Task: estimate the r2SCAN+rVV10 result for a surface Ir atom (bonded to 9 Ir, and to Cl of the adsorbate; 1.2 Å below the adsorbate-free surface's top heavy atom) beside adsorbed atomic Cl on Ir(111) with a quarter monolayer of O adsorbed at fcc hollows in a (2×2) pattern (at a coverage of 0.98/nm²).
Answer: length of the shortest iridium–iridium bond 2.71 Å, maximum bond distance r_max(Ir–Ir) 2.74 Å and substrate–adsorbate bond distance d(Ir–Cl) 2.29 Å